Computed values

When a neutral C vacancy defect (site 1 of 3) in monoclinic Sn$_{2}$Si$_{4}$C$_{5}$Ge (P2) (24-atom supercell, elemental reference states) is calculated with MACE-MPA-0 (machine-learned potential), the formation energy is -1.23 eV.
When a neutral S vacancy defect (next to 1 Sr and 3 Y) in rhombohedral ordered Sr$_{0.5}$Ca$_{0.5}$Y$_{2}$S$_{4}$ (R3m) (28-atom supercell, elemental reference states) is calculated with r²SCAN+rVV10, the formation energy is 5.28 eV.
When a neutral Al vacancy defect in tetragonal AlSr$_{3}$O$_{4}$H (I4/mcm) (36-atom supercell, elemental reference states) is calculated with vdW-DF2 (remark: doubtful: it includes the strain energy of another functional's geometry), the formation energy is 11.35 eV.
We ran DFT-r2SCAN on a neutral Si vacancy defect (site 4 of 6) in orthorhombic Ni$_{5}$CoSi$_{6}$ (Pmm2) (48-atom supercell, elemental reference states) and found that its formation energy is 1.64 eV.
We ran rVV10 on a neutral Se vacancy defect (site 1 of 4) in rhombohedral ordered W$_{0.5}$Mo$_{0.5}$Se$_{2}$ (R3m) (24-atom supercell, elemental reference states) and found that its formation energy is 2.90 eV.
When a neutral Zr vacancy defect in tetragonal CuZrSiP (P4/nmm) (32-atom supercell, elemental reference states) is calculated with DFT-PBEsol, the formation energy is 4.84 eV.
When a neutral Ar interstitial in cubic GaCr$_{2}$Se$_{4}$ (Fd-3m) (28-atom supercell, elemental reference states) is calculated with vdW-DF2 (remark: doubtful: it includes the strain energy of another functional's geometry), the formation energy is 3.82 eV.
When a neutral Ti vacancy defect (next to 4 Ag and 8 Ti) in tetragonal AgAuTi$_{4}$ (P4/mmm) (24-atom supercell, elemental reference states) is calculated with DFT-r2SCAN, the formation energy is 2.74 eV.
When a neutral Si vacancy defect in tetragonal Y$_{4}$SiSe$_{3}$ (I4/mmm) (32-atom supercell, elemental reference states) is calculated with DFT (LDA) (remark: doubtful: it includes the strain energy of another functional's geometry), the formation energy is 2.82 eV.
We ran DFT-HSE06 on a neutral Nb vacancy defect in orthorhombic Nb$_{2}$SrKO$_{6}$F (Immm) (44-atom supercell, elemental reference states) (remark: doubtful: it includes the strain energy of another functional's geometry) and found that its formation energy is 13.45 eV.
When a neutral Ir-on-Ga antisite (site 1 of 2) in MgScIr4Ga2 (P4/mmm) (32-atom cell, from the pure elements) is calculated with DFT-r2SCAN, the formation energy is 3.15 eV.
When a neutral Ac vacancy defect in trigonal FeAcNaH$_{6}$ (P3m1) (54-atom supercell, elemental reference states) is calculated with MS0 (remark: doubtful: it includes the strain energy of another functional's geometry), the formation energy is 5.37 eV.